We ran PET-OMAD-S (machine-learned potential) on Cr3Ge (space group Pm-3n) (-1% biaxial strain in the (001) plane) and found that its energy relative to the unstrained structure is 3.746 meV/atom and its mean in-plane normal stress in the tension-positive convention is -5.218 GPa.
When La4SnSe3 (space group I4/mmm) (+0.8% uniaxial strain along [100]) is calculated with MACE-MPA-0 (machine-learned potential), the energy relative to the unstrained structure is 0.805 meV/atom and the uniaxial stress σ (positive in tension) is 1.054 GPa.
We ran r2SCAN+D4 on silver(I) phosphate (space group P-3m1) (+1% uniaxial strain along [11-20]) and found that its energy relative to the unstrained structure is 0.289 meV/atom and its uniaxial stress σ (positive in tension) is 0.663 GPa.
When Cd5Hg3S8 (space group P3m1) (-1% biaxial strain in the (0001) plane) is calculated with r2SCAN meta-GGA, the energy relative to the unstrained structure is 1.468 meV/atom and the mean in-plane normal stress in the tension-positive convention is -0.923 GPa.
We ran SevenNet-l3i5+D3(BJ) (machine-learned potential) on ScAl2CNO (space group R-3m) (-1.5% uniaxial strain along [11-20]) and found that its energy relative to the unstrained structure is 2.190 meV/atom and its uniaxial stress σ (positive in tension) is -4.244 GPa.
We ran r2SCAN+D4 on Sr2CaGaN3 (space group P4/mmm) (+3.6% shear strain between [110] and [001]) and found that its energy relative to the unstrained structure is 2.427 meV/atom and its τ is 1.188 GPa.
When zinc-blende ZnS (-0.5% biaxial strain in the (111) plane) is calculated with r2SCAN meta-GGA, the energy relative to the unstrained structure is 0.558 meV/atom and the mean in-plane normal stress in the tension-positive convention is -0.804 GPa.
When Ga3AlP2As2 (space group P3m1) (+2.4% uniaxial strain along [1-100]) is calculated with DFT (PBEsol), the energy relative to the unstrained structure is 4.675 meV/atom and the uniaxial stress σ (positive in tension) is 2.919 GPa.
We ran SevenNet-0 (machine-learned potential) on Cu2InGaSe2S2 (space group Fmm2) (-0.75% uniaxial strain along [010]) and found that its energy relative to the unstrained structure is 0.255 meV/atom and its uniaxial stress σ (positive in tension) is -0.497 GPa.
When NaAg3ZrSe4 (space group P-43m) (+2% biaxial strain in the (111) plane, other dimensions held) is calculated with PET-OMAD-S (machine-learned potential), the energy relative to the unstrained structure is 4.605 meV/atom and the mean in-plane normal stress in the tension-positive convention is 1.308 GPa.
When wurtzite BeO (space group P63mc) (-1.5% uniaxial strain along [0001]) is calculated with DFT (PBEsol), the energy relative to the unstrained structure is 2.297 meV/atom and the uniaxial stress σ (positive in tension) is -6.761 GPa.
We ran PET-OMAD-S (machine-learned potential) on CaCuPtSi2 (space group I-4m2) (+1.2% biaxial strain in the (001) plane) and found that its energy relative to the unstrained structure is 1.981 meV/atom and its mean in-plane normal stress in the tension-positive convention is 1.627 GPa.
We ran PET-OMat-S (machine-learned potential) on Ca5NbO6 (space group C2/m) (+2.4% uniaxial strain along [100], other dimensions held) and found that its energy relative to the unstrained structure is 4.919 meV/atom and its uniaxial stress σ (positive in tension) is 4.657 GPa.
We ran DFT (PBEsol) on FeRu3Ga12 (space group Amm2) (+2.4% biaxial strain in the (001) plane) and found that its energy relative to the unstrained structure is 13.51 meV/atom and its mean in-plane normal stress in the tension-positive convention is 5.154 GPa.
We ran DFT (PBEsol) on FrCs4HBr4 (space group I4/m) (+3% uniaxial strain along [100]) and found that its energy relative to the unstrained structure is 2.040 meV/atom and its uniaxial stress σ (positive in tension) is 0.482 GPa.
We ran r2SCAN meta-GGA on AlB4N5 (space group I-4m2) (+2% uniaxial strain along [110]) and found that its energy relative to the unstrained structure is 4.371 meV/atom and its uniaxial stress σ (positive in tension) is 10.97 GPa.